When diffusion of the pair of substitutional Cu and a vacancy on Ti sites along the Σ17 (410)[001] symmetric tilt grain boundary in rock-salt TiN is calculated with r2SCAN (remark: not checked against measurements), the segregation energy referenced to the identical defect in bulk TiN (negative values favor segregation) is -1.52 eV.